## Ta2WGe3Si3 [C2], (001) surface, 19.8 Å film
PBEsol results
work function φ: 4.24 eV

## orthorhombic LaPd₂Au(001) slab [Pmma], 6.8-Å-thick slab
HSE06 results
work function φ: 3.66 eV

## monoclinic In₃Se₄(110) slab [C2/m], 11.4-Å-thick slab
r2SCAN+SOC results
work function φ: 4.55 eV

## orthorhombic Ba₂Sr₃Pd(100) slab [Immm], 11.0-Å-thick slab
r2SCAN+SOC results
work function φ: 2.49 eV

## tetragonal Zr₂MoGe₂(100) slab [P4/mbm], 13.6-Å-thick slab
HSE06 results
work function φ: 3.94 eV

## TaSi2C3 [P3m1], (11-20) surface, 8.5 Å film
r2SCAN results
work function φ: 4.32 eV

## Ga-III(100) slab, 11.2-Å-thick slab
PBEsol+D3 results
work function φ: 4.22 eV
experiment: Ga (Cmce): work function 4.12 eV (photoelectric)

## Zr5NbC6 [C2/m], (010) surface, 14.7 Å film
r2SCAN results
work function φ: 3.01 eV

## ScRuIn [I4mm], (110) surface, 9.5 Å film
HISS results
remark: doubtful
work function φ: 4.19 eV

## Pt₃GeBi₅, thin film exposing the (101̄0) face, thickness ≈ 11 Å, indices referred to the ordered cell, As substituted for the outermost Bi
HSE06 results
remark: doubtful: this k-mesh is coarse for a metal
work function φ: 4.75 eV

## orthorhombic Nb₂C(010) slab [Pnma], 9.2-Å-thick slab
PBEsol results
work function φ: 3.47 eV

## Nb₂RuAl₃, thin film exposing the (101̄0) face, thickness ≈ 13 Å, indices referred to the ordered cell, Ge substituted for the outermost Al
HISS+SOC results
work function φ: 4.11 eV

## Zr3TiN4 [I4/mmm], (100) surface, 11.2 Å film
optB88-vdW results
work function φ: 2.51 eV

## Ti₃Te, thin film exposing the (111) face, about 7 Å thick, with hafnium in place of the outermost titanium
r2SCAN results
work function φ: 4.00 eV

## orthorhombic MgNiSn₂(100) slab [Cmmm], 4.6-Å-thick slab
PBEsol results
work function φ: 4.20 eV

## hexagonal ordered Zr₀.₅Ti₀.₅B₂(112̄0) slab [P6/mmm], 9.3-Å-thick slab
HSE12s results
work function φ: 4.23 eV